Calculated properties

According to DFT-r2SCAN, orthorhombic SrCaMnS3 in Cmcm, no. 63 has a volume per atom of 23.8 Å³ per atom.

According to DFT-r2SCAN, trigonal Ti2W in P-3m1, no. 164 has a volume per atom of 16.3 Å³ per atom.

According to DFT-r2SCAN, orthorhombic Zr3IrN in Cmcm, no. 63 has a volume per atom of 16.9 Å³ per atom.

At the r2SCAN+rVV10 level, monoclinic Ca2PtSb2 in C2/m, no. 12 shows a volume per atom of 25.3 Å³ per atom.

At the DFT-r2SCAN level, monoclinic K2ThGe2O6 in C2/m, no. 12 shows a volume per atom of 17.1 Å³ per atom.

According to DFT-r2SCAN, Ni7Rh in Fm-3m has a volume per atom of 11.1 Å³ per atom.

At the r2SCAN+rVV10 level, orthorhombic SrCuMnTe3 in Cmcm, no. 63 shows a volume per atom of 26.2 Å³ per atom.

According to DFT-r2SCAN, Np2O(PO4)2 in Cmce has a volume per atom of 15.5 Å³ per atom.

According to DFT-r2SCAN, GdRuIrGe2 in I-4m2 has a volume per atom of 17.7 Å³ per atom.

According to DFT-r2SCAN, monoclinic BaAg(SO4)2 in C2/m, no. 12 has a volume per atom of 15.1 Å³ per atom.

At the r2SCAN+U level, monoclinic Ra4CaU3O12 in C2/m, no. 12 shows a volume per atom of 17.5 Å³ per atom.

At the r2SCAN+U level, tetragonal Ca3Fe2O6 in I4/mmm, no. 139 shows a volume per atom of 12.5 Å³ per atom.